Calculated properties

compound & space group & method & remark & energy of mixing from Sc6As3Sb2Bi and Sc6P3Sb2Bi in the C2/m structure [meV/atom] \\
\hline
Sc6As2PSb2Bi & C2/m & rMS-RPBEl & doubtful: it includes the strain energy of another functional's geometry & 0.994 \\